Simulation summary

With rev-vdW-DF2, we obtain for IrCp(CO)2 adsorbed on Ir(211) precovered with 1.6 (Cp) per nm² (A = 1.82 nm²) (remark: this method missed its lab check on clean surfaces) an adsorption energy, with more negative values meaning stronger binding of -4.60 eV.